NH₂ adsorbed on Rh(111) with an Cl precoverage of 4.0 nm⁻², slab area 1.01 × 10⁻¹⁴ cm² per cell; rev-vdW-DF2; adsorbate net charge from Bader charge analysis -0.21 e; work function change upon adsorption, ΔΦ -0.27 eV; highest-frequency harmonic mode of the adsorbate 3419 cm⁻¹
reaction Ti(CH3)2Cp2* → Ti(cyclo[CCHCHCHCH])(CH3)2(Cp)* + H* on Si-terminated C54-TiSi2(111); harmonic transition-state theory on optB88-vdW//rev-vdW-DF2 (remark: the same calculation in rev-vdW-DF2 missed its lab check on barriers); lg(k_fwd/s⁻¹) at 200 °C 0.4; lg(k_fwd/s⁻¹) at 300 °C 2.3; lg(k_fwd/s⁻¹) at 400 °C 3.6; log10 of the backward rate constant in site⁻¹ s⁻¹ at 300 °C and unit coverages 0.1; log10 of the reactive sticking coefficient at 300 °C -8.4
copper [Fm3̄m, No. 225], solute W on the (100) surface, W adsorbed on the terrace of unreconstructed stepped (9 1̄ 1), with 11.4 Å terraces and step edges parallel to [011], one adatom every 7.6 Å along the step direction; DFT-PBEsol (remark: converged only to about 0.04 eV); work-function shift Δφ with respect to the clean surface -0.35 eV
a-In-Ga-O (cation ratio In:Ga = 3:1), O atom (bonded to 4 In; to 3 In without the defect; 2.84 Å from the defect) at interstitial H (charge -1; as H on metal; nearest metals In at 1.8 Å, In at 2.0 Å, Ga at 3.3 Å, Ga at 3.4 Å and Ga at 3.5 Å); DFT-r2SCAN (remark: such values missed their lab check; a learned potential made the glass; usually not the lowest form at this charge; includes a lasting rearrangement of the glass); ¹⁷O QCC (C_Q) -1.61 MHz; quadrupole asymmetry parameter η 0.66
wurtzite AlN [P63mc], Ge on Al's site next to interstitial N, charge 0; DFT-r2SCAN; Q_N (Bader, single atom at r = 0.9 Å from the defect centre) -1.41 e; Q_N (Bader, single atom at r = 2.0 Å from the defect centre) -2.13 e; Q_N (Bader, single atom at r = 2.1 Å from the defect centre) -1.58 e; N Bader charge averaged over 2 atoms located 2.3 Å from the center of the defect -2.14 e; Q_Al (Bader, single atom at r = 2.4 Å from the defect centre) 2.44 e; Al Bader charge averaged over 2 atoms located 2.7 Å from the center of the defect 2.43 e
rutile TiO₂ supercell (8 formula units) containing 2 oxygen vacancies and 2 Pb substituting for Ti, space group Cm, lowest-energy configuration sampled, fully relaxed at zero pressure; DFT (LDA) (remark: not checked against measurements; the rutile cell is probably only metastable; the rutile cell is partly reconstructed); theoretical Eg 1.99 eV
pristine α-Al₂O₃(0001), ordered monolayer of the phosphonic acid C11H23O3P (R-PO(OH)2 → RPO3H* + H*, R = undec-10-enyl, H* on a surface anion), grafting density 2.56 molecules/nm², 1 per simulation cell; rev-vdW-DF2 (remark: protons moved, so the layer isn't quite the equation's product; includes a rearrangement of the surface); number of gauche defects in the chains 0 per cell; average number of molecule–surface bonds 3 per molecule; mean molecule–substrate oxygen–aluminum bond distance 1.82 Å
W(110) with adsorbed TiF₄ and no other surface species or termination layer, undissociated, 0.88 molecules/nm²; rev-vdW-DF2; shortest bond from adsorbate Ti to surface W 2.64 Å
C atom at an interstitial site inside a suspended 2H-MoSe₂ monolayer; dielectric-dependent range-separated hybrid r2SCAN (remark: the same atoms are lower as another defect; such values missed their lab check); trap level Et − Ev (+/0) 0.38 eV; trap depth Ec − Et (+/0) 2.06 eV; ε(+1/0) vs. vacuum -5.61 eV
wurtzite AlN with Mg on 12.5% of the cation sites and Ge on 12.5% of the cation sites, stress-free, one quasi-random Al36Mg6Ge6N48 cell; r2SCAN+rVV10 (remark: this method missed its lab check); εxx^∞ (x ⊥ c) 4.38; high-frequency relative permittivity ε∞ along c 4.58
monoclinic gallium oxide, point defect V_{Ga}, ground-state configuration in each charge state; DFT-r2SCAN (remark: not checked against measurements); lowest of the three principal elastic dipole components, charge -3, Fermi level pinned to the VBM (positive = lattice dilation) -5.5 eV; intermediate principal value of the elastic dipole tensor (positive = expansive) for charge state -3, Fermi level at the VBM 6.9 eV; highest principal component of the elastic dipole tensor, P_max (charge state -3, Fermi level at the valence band maximum, positive for expansion of the host) 10.3 eV
hydroxylated m-HfO₂(1̄11) with terminal and bridging OH coverages of 2.3 and 2.3 nm⁻², surface Hf atom (bonded to 7 O; 1.8 Å below the adsorbate-free surface's top heavy atom) beside reacted acetic acid (split into C2H3O2 (on Hf) and H (on O)), adsorption density 0.76 nm⁻²; HSE06 ΔSCF on r2SCAN+rVV10 geometries (remark: its lab check passed, but had no case like this; other products may be lower; less sure for a transition metal in a compound); Hf 4f7/2 binding energy shift relative to the substrate peak 0.19 eV
fluorinated (111) facet of bixbyite In₂O₃ carrying 10.1 F per square nanometre, etch step *InF4 + *O + HF(g) + HF(g) → *InF4-F + *O-H + HF(g) (HF splitting its H-F bond over InF4 and O, with a second HF as the proton's relay), periodic surface cell, 1.78 nm² in area; rev-vdW-DF2//r2SCAN+rVV10 (remark: not checked against measurements; a barrierless path may exist; a higher saddle may lie on the way; the saddle covers only a later part of the step; the saddle may be that of another motion; the surface has many forms, and lower ones may exist); ETS relative to the separated reactants -1.11 eV
amorphous In-Ga-Zn-O (In:Ga:Zn = 4:1:1), O atom (bonded to 4 In at 2.07 to 2.32 Å), sample 3, generated by quenching, no defect introduced; HSE06 on r2SCAN geometries (remark: such values missed their lab check; a learned potential made the glass); ¹⁷O QCC (C_Q) -2.85 MHz
InGaZnO₄ in the amorphous phase, Zn atom (bonded to 4 O; 2.79 Å from the defect) at interstitial H (charge -1; as H on metal; nearest metals Ga at 1.7 Å, Zn at 1.7 Å, Zn at 2.8 Å, Ga at 3.1 Å and Zn at 3.2 Å); DFT-r2SCAN (remark: such values missed their lab check; a learned potential made the glass; usually not the lowest form at this charge); QCC C_Q for Zn-67 -21.3 MHz; quadrupole asymmetry parameter η 0.67
indium phosphide [F4̄3m, No. 216], sheared along [100] on (001), cell otherwise free to relax; DFT-PBEsol (remark: the same calculation in r2SCAN missed its lab check); ideal shear strength (first maximum of the true stress) 9.42 GPa